tetragonal ordered Cd0.8Mg0.2Te in I-4m2 was studied in DD-RSH-CAM, where its calculated band gap equals 2.12 eV.

monoclinic KLa2NbO6 in C2/m (+1% biaxial strain in the (001) plane) was studied in HSE, where its calculated band gap equals 5.30 eV.

trigonal Sn3S2Te4 in P3m1 was studied in HSE12, where its calculated band gap equals 0.00 eV.

monoclinic HgTl2PbBr4 in C2/m (-2.25% biaxial strain in the (010) plane) was studied in GGA-PBEsol, where its calculated band gap equals 1.65 eV.

Within evGW0@r²SCAN, Rb2AlH5 in P4/mmm (on the lattice of Cs2AlH5) is found to have a calculated band gap of 4.78 eV.

ZnS in R3m (on the lattice of ZnSe) was studied in HSE, where its calculated band gap equals 2.71 eV. Experimentally, unstrained ZnS (β, F-43m) has a band gap of 3.66 eV.

Within rVV10, LaRhAs in I41md (-2.25% biaxial strain in the (001) plane, other dimensions held) is found to have a calculated band gap of 0.00 eV.

1T-zirconium ditelluride (+4.5% uniaxial strain along [1-100], other dimensions held) was studied in HSE06+D3(BJ), where its calculated band gap equals 0.00 eV.